gaseous Hf(OEt)4, name: tetraethoxohafnium / r2SCAN-D4//ωB97X-D3(BJ) (remark: not checked against measurements) / vertical ionisation energy (VIE) 8.34 eV / adiabatic ionization energy 8.43 eV